DFT results

harmonic transition-state theory on rev-vdW-DF2 predicts that the reaction Ir(C2H4)(Cp)* → Ir(C2H4)* + (Cp)* on Ir(111) (remark: this method missed its lab check on barriers; the barrier may be far too high, as the path may not begin at the reactant's lowest pose; DFT didn't follow the whole path) has a 200 °C forward rate constant, log10(k/s⁻¹) of 5.0, a 300 °C forward rate constant, log10(k/s⁻¹) of 6.3, a 400 °C forward rate constant, log10(k/s⁻¹) of 7.3 and a log10 of the site-normalized backward rate constant in s⁻¹ at unit coverages, 300 °C of 2.5.